## amorphous phase of In-Ga-Zn-O with 2:1:3 cation stoichiometry, metal with a share of the trapped electrons at an O vacancy holding one H (charge -1; with two electrons trapped on metals)
HSE06 ΔSCF on r²SCAN geometries results
remark: not checked against measurements; a learned potential made the glass; without the cell's charged background, about 0.2 eV higher per unit of positive charge; most sites may ionize in a larger cell; some sites aren't minima in HSE06; some sites include a lasting rearrangement of the glass; most sites are probably less stable than at charge +1
mean Zn 2p core-level binding-energy shift over 10 Zn sites (relative to the Zn mean in the defect-free film): -0.07 eV
Zn 2p binding energy minus its mean value in the defect-free film (minimum over 10 Zn sites): -0.53 eV
Zn 2p core-level binding energy shift relative to the Zn average in the defect-free film (maximum over 10 sites where the atom is Zn): 0.52 eV

## amorphous In-Zn-O with In:Zn = 1:5, Zn atom (neighbours O at 1.90, 1.93 and 2.01 Å; H at 1.82 Å; nearest metal Zn at 2.85 Å; 1.82 Å from the defect) at an O vacancy holding one H (charge +1; as H on metal; the missing O was bonded to 2 In and 2 Zn; nearest metals Zn at 2.0 Å, In at 2.2 Å, Zn at 2.3 Å, In at 2.4 Å and In at 2.8 Å)
LAK ΔSCF on r²SCAN geometries results
remark: not checked against measurements; a learned potential made the glass; without the cell's charged background, about 0.2 eV higher per unit of positive charge
Zn 2p binding energy relative to the average for zinc in the defect-free film: -0.08 eV

## amorphous In-Ga-Zn oxide (In:Ga:Zn = 1:2:1), Zn atom (with a share of the trapped electrons; neighbours O at 1.97, 2.05 and 2.08 Å; nearest metal Ga at 2.48 Å; 2.02 Å from the defect) at an O vacancy (charge 0; the missing O was bonded to 2 Ga and 2 Zn; nearest metals Ga at 1.3 Å, Zn at 1.8 Å, Zn at 2.0 Å, Ga at 2.4 Å and Ga at 3.2 Å)
HSE06 ΔSCF on r²SCAN geometries results
remark: not checked against measurements; a learned potential made the glass; includes a lasting rearrangement of the glass
Zn 2p binding energy relative to the average for zinc in the defect-free film: 0.35 eV

## amorphous Ga-Zn oxide (Ga:Zn = 1:1), Zn atom (neighbours O at 1.91, 1.92, 2.11 and 2.11 Å; nearest metal Ga at 2.77 Å), defect-free, quenched sample 4
LAK ΔSCF on r²SCAN geometries results
remark: not checked against measurements; a learned potential made the glass
Zn 2p binding energy relative to the average for zinc in the defect-free film: 1.05 eV

## amorphous Ga-Zn oxide (Ga:Zn = 1:2), Zn atom (with a share of the trapped electrons; neighbours O at 2.01, 2.04 and 2.08 Å; nearest metal Zn at 2.50 Å; 1.87 Å from the defect) at an O vacancy with one H 3.9 Å away (charge -1; as H on metal; the missing O was bonded to 4 Zn; the metals nearest to the vacant site are Zn at 1.6 Å, Zn at 1.8 Å, Zn at 1.9 Å, Zn at 2.1 Å and Zn at 2.9 Å)
LAK ΔSCF on r²SCAN geometries results
remark: not checked against measurements; a learned potential made the glass; it may ionize in a larger cell; metals trap two of the electrons, and in HSE06 such forms are almost never as stable as charge +1; without the cell's charged background, about 0.2 eV higher per unit of positive charge
Zn 2p binding energy relative to the average for zinc in the defect-free film: -0.30 eV

## amorphous In-Ga-Zn oxide (In:Ga:Zn = 1:3:2), Zn atom (neighbours O at 2.03 and 2.11 Å; H at 1.58 Å; nearest metal Zn at 2.48 Å; 1.58 Å from the defect) at an O vacancy with one H 2.6 Å away (charge -1; as H on metal; the missing O was bonded to 1 Ga and 3 Zn; the metals nearest to the vacant site are Ga at 1.5 Å, Zn at 1.7 Å, Zn at 1.8 Å, Zn at 3.0 Å and Ga at 3.3 Å)
HSE06 ΔSCF on r²SCAN geometries results
remark: not checked against measurements; a learned potential made the glass; metals trap two of the electrons, and in HSE06 such forms are almost never as stable as charge +1; without the cell's charged background, about 0.2 eV higher per unit of positive charge
Zn 2p binding energy relative to the average for zinc in the defect-free film: 0.41 eV

## amorphous In-Zn-O with In:Zn = 1:2, Zn atom (neighbours O at 1.94, 2.02 and 2.03 Å; H at 1.64 Å; nearest metal Zn at 2.62 Å; 1.64 Å from the defect) at an O vacancy with one H 3.9 Å away (charge -1; as H on metal; the missing O was bonded to 1 In and 3 Zn; the metals nearest to the vacant site are In at 1.7 Å, Zn at 1.8 Å, In at 2.4 Å, In at 2.5 Å and Zn at 3.2 Å)
LAK ΔSCF on r²SCAN geometries results
remark: not checked against measurements; a learned potential made the glass; it may ionize in a larger cell; metals trap two of the electrons, and in HSE06 such forms are almost never as stable as charge +1; includes a lasting rearrangement of the glass; without the cell's charged background, about 0.2 eV higher per unit of positive charge
Zn 2p binding energy relative to the average for zinc in the defect-free film: 0.37 eV

## amorphous SiO2 film on amorphous InGaZnO4, Zn atom (bonded to 4 O at 1.88 to 2.08 Å; 2.0 Å from the defect's centre; 1.1 Å into the amorphous InGaZnO4 from the interface) at an O vacancy (charge +2; 2.2 Å into the amorphous InGaZnO4 from the interface) in a stack
PBEsol ΔSCF on HSE06 geometries results
remark: atoms' shifts narrowly missed their lab check; one small model of the interface; includes a wider rearrangement of the stack; an unsure alignment; the defect has rebonded away from its first site
Zn 2p core-level shift with respect to the mean binding energy in the interior of a-InGaZnO4 without the defect: -0.04 eV
initial-state component of the Zn 2p binding-energy shift, referenced to the average peak position inside the pristine a-InGaZnO4: -0.16 eV
core-hole screening part of the zinc 2p XPS peak shift from the mean position inside the defect-free amorphous InGaZnO4 layer: 0.12 eV

## amorphous Ga-Zn-O with Ga:Zn = 1:5, Zn atom (neighbours O at 1.92, 1.96, 2.00 and 2.08 Å; nearest metal Zn at 2.99 Å), non-defective cell, melt-quench realization 6
LAK ΔSCF on r²SCAN geometries results
remark: not checked against measurements; a learned potential made the glass
Zn 2p binding energy relative to the average for zinc in the defect-free film: -0.16 eV

## glassy InGaZnO4, Zn atom (neighbours O at 1.89, 2.04, 2.07, 2.11 and 2.37 Å; nearest metal Zn at 2.93 Å; 2.5 Å from the defect) at interstitial H (charge +1; as a hydroxyl; nearest metals In at 2.5 Å, Zn at 2.5 Å, Zn at 2.5 Å, Ga at 2.8 Å and Zn at 3.1 Å)
r²SCAN ΔSCF results
remark: not checked against measurements; a learned potential made the glass; without the cell's charged background, about 0.2 eV higher per unit of positive charge
Zn 2p binding energy relative to the average for zinc in the defect-free film: 0.21 eV

## amorphous phase of In-Ga-Zn-O with 1:4:1 cation stoichiometry, Zn atom (with a share of the trapped electrons; neighbours O at 1.90, 1.96 and 2.10 Å; nearest metal In at 2.61 Å; 3.37 Å from the defect) at interstitial H (charge -1; as a hydroxyl; nearest metals Ga at 2.2 Å, Ga at 2.7 Å, Ga at 2.7 Å, Ga at 2.8 Å and In at 3.0 Å)
r²SCAN ΔSCF results
remark: not checked against measurements; a learned potential made the glass; metals trap two of the electrons, and in HSE06 such forms are almost never as stable as charge +1; includes a lasting rearrangement of the glass; without the cell's charged background, about 0.2 eV higher per unit of positive charge
Zn 2p binding energy relative to the average for zinc in the defect-free film: -0.36 eV